dissociative electron attachment to gas-phase CFI yielding I⁻ and CF; B2GP-PLYP-D3(BJ)//ωB97X-D3(BJ) (remark: not checked against measurements); thermochemical threshold at 0 K: -1.08 eV
the gas-phase dissociative electron attachment e⁻ + Ir(C2H4) → Ir⁻ + C2H4; CCSD(T)//ωB97X-D3(BJ) (remark: not checked against measurements); thermochemical threshold at 0 K: 0.38 eV
gas-phase ion-pair formation e⁻ + Si(iPr)Cl3 → SiCl3⁻ + iPr⁺ + e⁻; B2GP-PLYP-D3(BJ)//ωB97X-D3(BJ) (remark: not checked against measurements); thermochemical threshold at 0 K: 8.17 eV
the gas-phase dissociative ionization e⁻ + TaCl5(PH3) → TaCl5⁺ + PH3 + 2 e⁻; PBE0-D3(BJ)//ωB97X-D3(BJ) (remark: not checked against measurements); thermochemical threshold at 0 K: 10.81 eV
the gas-phase dissociative electron attachment e⁻ + Ni(EtCp) → Ni⁻ + EtCp; ωB97M-V//ωB97X-D3(BJ) (remark: not checked against measurements); thermochemical threshold at 0 K: 1.75 eV
gas-phase dissociative ionization e⁻ + HfCl(OMe) → HfCl + OCH3⁺ (rearranged) + 2 e⁻; CCSD(T)//ωB97X-D3(BJ) (remark: not checked against measurements; the spin-orbit correction may lower a closed shell slightly too much); thermochemical threshold at 0 K: 12.59 eV
gas-phase EI fragmentation TiHF + e⁻ → [TiH]⁺ + F + 2e⁻; B2GP-PLYP-D3(BJ)//ωB97X-D3(BJ) (remark: not checked against measurements); thermochemical threshold at 0 K: 12.88 eV
gas-phase EI fragmentation CoCl(OH) + e⁻ → [Co(OH)]⁺ + Cl + 2e⁻; r²SCAN-D4//ωB97X-D3(BJ) (remark: not checked against measurements); thermochemical threshold at 0 K: 12.60 eV